At the r2SCAN level, Au2GeSe3 (space group Imm2) shows a formation energy of -0.05 eV/atom.
According to r2SCAN, HfZr3P4 (space group P-3m1) (+2.25% shear strain between [11-20] and [1-100]) has a mean distance to the nearest neighbour of 2.603 Å, a shortest distance from P to its first shell of neighbours of 2.562 Å and a longest distance from P to its first shell of neighbours of 2.739 Å.
According to HSE06+D3(BJ), ZrTiTe4 (space group P2/m) (remark: doubtful: the average over energy may be far from the value at the Fermi level itself, and can even change the other way) has a density of states within about 0.2 eV of the Fermi level of 0.199 states/eV per atom.
At the r2SCAN level, Pb3ZnS4 (space group P4/mmm) (on the lattice of Pb3CdS4) shows a mean distance to the nearest neighbour of 2.642 Å and a mean distance from the Zn site to its 6 nearest neighbours of 2.764 Å.
According to PET-OMat-S (machine-learned potential), NbCr4Mo5 (space group P4/mmm) has a shear modulus (Hill average) of 91.73 GPa, a Young's modulus (Hill average) of 242.8 GPa, an elastic constant C11 of 396.5 GPa, an elastic constant C12 of 140.1 GPa, an elastic constant C13 of 149.8 GPa and an elastic constant C33 of 391.3 GPa.
According to HSEsol, C3H5N9 (space group P-1) (-3% biaxial strain in the (001) plane) has an electron effective mass of 1.99 m_e.
At the r2SCAN level, CrTi2Te4 (space group C2/m) (spins up-up-down) (remark: doubtful) shows an energy relative to the parallel start of 63.76 meV per Cr atom.
According to r2SCAN, Cr2InC (space group R3m) has a density of states within about 0.2 eV of the Fermi level of 0.828 states/eV per atom, a mean Fermi velocity of 2.568 10⁵ m/s, a shear modulus (Hill average) of 109.6 GPa, a Young's modulus (Hill average) of 273.1 GPa, an elastic constant C11 of 341.1 GPa and an elastic constant C12 of 107.0 GPa.
According to PBEsol, HfAuF6 (space group Fm-3m) has a density of states within about 0.2 eV of the Fermi level of 0.709 states/eV per atom.
According to PBEsol, Ni6CuGe (space group P-6m2) (+2% uniaxial strain along [1-100]) has a mean transverse strain of -0.652 %.
According to PBEsol, Rb2InH5 (space group P4/mmm) has a lowest optical phonon at the zone centre (negative if imaginary) of 53.31 cm⁻¹, a mean electronic relative permittivity of 3.589 and a long-wavelength refractive index (mean over directions) of 1.894.
At the PBEsol level, Cs2Li4ReO6 (space group P-3m1) shows a calculated band gap of 0.00 eV.